low-density amorphous InGaZnO$_{4}$ (5.24 g/cm³), O atom (bonded to 1 In and 3 Zn; to 2 In and 2 Zn without the defect; 2.95 Å from the defect) at interstitial H (charge -1; as H on metal; nearest metals Zn at 1.7 Å, Zn at 1.8 Å, Ga at 3.3 Å, In at 3.5 Å and In at 3.6 Å); r²SCAN (remark: such values missed their lab check; a learned potential made the glass; usually not the lowest form at this charge; includes a lasting rearrangement of the glass); C_Q(¹⁷O): 3.13 MHz; quadrupolar asymmetry parameter η$_{Q}$: 0.89